DFT results

crystal, case, theory, remark, average transverse effective charge Z*_T of Lu [e], average transverse effective charge Z*_T of Hf [e], average transverse effective charge Z*_T of O [e]
tetragonal (P42/nmc) HfO2 with Lu on 6.25% of the cation sites and compensating vacancies on 1.56% of the O sites, "clamped to the polar phase's (001) plane at +2% biaxial strain, in its own lowest orientation, one quasi-random Hf30Lu2O63 cell", r2SCAN+rVV10, "the tetragonal cell is distorted, and is tetragonal only on average", 3.90, 5.13, -2.57